DFT results

Task: estimate the r2SCAN meta-GGA result for Mg6IrGa2 (space group P-62m).
Answer: average atomic basin volume of magnesium from Bader analysis 7.1 Å^3, average atomic basin volume of iridium from Bader analysis 46.2 Å^3 and average atomic basin volume of gallium from Bader analysis 39.9 Å^3